Simulation summary

When the reaction Hf-O + HBr → Hf-Br + H-O of one molecule with one Hf-O bond in non-crystalline Hf2Si2O5N2 (at one 1.97 Å bond picked as typical, with the attacked Hf bonded to 4 O and 2 N, and the leaving O to 2 Hf at an angle of 132° to the bond, in the product) is calculated with r²SCAN+rVV10 (remark: a learned potential made the glass; other bonds change too; the molecule falls apart with no barrier; the attacked bond doesn't fully break), the Hf–O distance for the scissile bond (attacked to departing atom) is 2.18 Å, the d(Hf–Br) between the attacked atom and the Br from the molecule is 2.86 Å, the Br(molecule)–H(transferred) distance is 3.16 Å and the O(leaving)–H(transferred) distance is 1.00 Å.